Calculated properties

1. aluminium (No. 225), substitutional Ag on the Al site at the 1/2⟨110⟩ 60° dislocation, dislocation with b = 1/2⟨110⟩ lying along ⟨110⟩ in the (111) slip plane, defect–image distance 8.5 Å along the line: r2SCAN on PBEsol geometries (remark: this method missed its lab check) binding energy to the dislocation (positive if they attract) 0.07 eV
2. scandium-doped ZrO₂ in the polar Pca2_1 phase, Sc on 12.5% of cation sites with compensating V_O on 3.12% of O sites, stress-free, Zr₂₈Sc₄O₆₂ SQS supercell, one configuration: GGA-PBEsol (remark: not checked against measurements) Hill bulk modulus 194 GPa, Hill shear modulus 78 GPa
3. bare Ge(100), with buckled dimers (p(2×2)), O atom (bonded to H and C; donating an H bond to O) of intact adsorbed acetylacetone (enol), coverage 0.78 per nm²: HSE06 ΔSCF on r2SCAN+rVV10 geometries core-level O 1s binding energy (from the vacuum level of the adsorbate-free surface, calibrated to one measured line) 536.67 eV
4. α-cristobalite SiO2(101) with 4.9 single silanols per nm², reaction OH* + EtSH → SEt* + H2O (surface group's replacement), 1.63 nm² cell: ωB97M-V//r2SCAN+rVV10 with a CCSD(T) cluster correction (remark: not checked against measurements) activation barrier (from the adsorbed state) 1.84 eV, transition-state energy (relative to the separated reactants) 1.24 eV, reverse barrier (from the adsorbed products) 1.32 eV